DFT results

crystal & symmetry & system & method & remark & formation energy E$_f$ [eV] \\
\hline
Ba2PdZn3Ga4 & P-4m2 & neutral Pd-on-Zn antisite (4-fold site), 30-atom cell, from the pure elements & r²SCAN & - & -0.86 \\
monoclinic Al$_3$In$_2$P$_5$ & #8 & neutral antisite In on the P sublattice ($\mathrm{In_{P}}$) (site 5 of 5), 30-site supercell, all Δμ = 0 relative to the elemental phases & HSE & doubtful: it includes the strain energy of another functional's geometry & 4.31 \\
orthorhombic Pt$_5$RhY$_2$ & #55 & neutral Rh monovacancy ($\mathrm{V_{Rh}}$), 32-site supercell, all Δμ = 0 relative to the elemental phases & PET-MAD-S 1.6 (machine-learned potential) & - & 0.92 \\
orthorhombic In$_3$CuAu$_{12}$ & #38 & neutral Au monovacancy ($\mathrm{V_{Au}}$) (site 5 of 7), 32-site supercell, all Δμ = 0 relative to the elemental phases & PET-OMAD-S (machine-learned potential) & - & 0.28 \\
orthorhombic Sn$_2$CsBr$_5$ & #69 & neutral Br interstitial ($\mathrm{Br_{i}}$), 32-site supercell, all Δμ = 0 relative to the elemental phases & GGA-PBEsol & - & 1.11 \\
monoclinic In$_6$N$_5$As & #8 & neutral N monovacancy ($\mathrm{V_{N}}$) (site 3 of 3), 36-site supercell, all Δμ = 0 relative to the elemental phases & r²SCAN & - & 1.00 \\
cubic SnCu$_7$ & #225 & neutral antisite Cu on the Sn sublattice ($\mathrm{Cu_{Sn}}$), Sn-rich environment, 32 atoms per supercell & N12 & doubtful: it includes the strain energy of another functional's geometry & 0.20 \\
hexagonal Co$_5$FeGe$_3$ & #193 & neutral antisite Ge on the Co sublattice ($\mathrm{Ge_{Co}}$) (14-fold site), 36-site supercell, all Δμ = 0 relative to the elemental phases & r²SCAN & doubtful: the cells may differ in a second way, such as a distortion that only some of them made, so their differences needn't come from the stated change & -0.35 \\
monoclinic NbHf$_4$C$_5$ & #12 & neutral Hf monovacancy ($\mathrm{V_{Hf}}$) (site 2 of 2), 30-site supercell, all Δμ = 0 relative to the elemental phases & GGA-PBEsol & doubtful: it relaxed to a cell whose proportions differ from the given one's by over 8% & 8.56 \\
rhombohedral Ti$_2$LaCaO$_6$ & #155 & neutral antisite Ca on the La sublattice ($\mathrm{Ca_{La}}$), 40-site supercell, all Δμ = 0 relative to the elemental phases & OFR2 & doubtful: it includes the strain energy of another functional's geometry & 0.56 \\
trigonal Ga$_2$Cu$_3$NiHf$_2$ & #156 & neutral antisite Cu on the Ga sublattice ($\mathrm{Cu_{Ga}}$) (next to 6 Cu), 32-site supercell, all Δμ = 0 relative to the elemental phases & r2SCAN+rVV10 & - & 1.00 \\
ZrMoSeTe3 & P3m1 & neutral Zr-on-Mo antisite, 24-atom cell, from the pure elements & rVV10 & - & -1.16 \\